Calculated properties

alpha-Ga2O3 in R-3c, No. 167
functional: PBEsol
on-site IFC of O (softest axis): 8.5 eV/Å²
O self-force constant in the principal direction of intermediate stiffness: 14.4 eV/Å²
on-site force constant of O along the stiffest direction: 19.7 eV/Å²

ZnInGaO4 in R3m, No. 160, ordered model, (3 Ga + 1 Zn)-coordinated O site
functional: r2SCAN
on-site IFC of O (softest axis): 6.8 eV/Å²
O self-force constant in the principal direction of intermediate stiffness: 19.0 eV/Å²
on-site force constant of O along the stiffest direction: 19.0 eV/Å²

zinc-blende Ge0.5Si0.5, O on the Ge site, ordered model, neutral, O relaxed off the site, like an interstitial beside a vacancy
functional: r2SCAN
on-site IFC of O (softest axis): 2.8 eV/Å²
O self-force constant in the principal direction of intermediate stiffness: 5.0 eV/Å²
on-site force constant of O along the stiffest direction: 34.4 eV/Å²

β-SiC, O on the C site, charge +2
functional: r2SCAN
onsite force constant Φ_ii of the oxygen atom along any direction: 8.5 eV/Å²

AlSb, O interstitial defect, charge -2
functional: HSE06
on-site IFC of O (softest axis): 4.7 eV/Å²
O self-force constant in the principal direction of intermediate stiffness: 17.2 eV/Å²
on-site force constant of O along the stiffest direction: 17.2 eV/Å²

diamond (C), O substitutional, charge -1, 1 unpaired electron
functional: PBEsol
remark: rough, as its spin state depends on the k-points
on-site IFC of O (softest axis): 8.9 eV/Å²
O self-force constant in the principal direction of intermediate stiffness: 22.6 eV/Å²
on-site force constant of O along the stiffest direction: 40.6 eV/Å²

cubic BN, O interstitial defect, neutral
functional: PBEsol
remark: from a small supercell, whose images affect the defect strongly
on-site IFC of O (softest axis): 12.6 eV/Å²
O self-force constant in the principal direction of intermediate stiffness: 43.2 eV/Å²
on-site force constant of O along the stiffest direction: 73.9 eV/Å²

Ge, O substitutional, charge -1, 1 unpaired electron, O relaxed off the site, like an interstitial beside a vacancy
functional: PBEsol
remark: from a small supercell, whose images affect the defect strongly; the host's gap nearly or wholly closes in this functional; rough, as an atom is too loosely held to be harmonic; the force constants are rough; sensitive to a small gap between the defect's levels
on-site IFC of O (softest axis): 0.6 eV/Å²
O self-force constant in the principal direction of intermediate stiffness: 3.3 eV/Å²
on-site force constant of O along the stiffest direction: 20.3 eV/Å²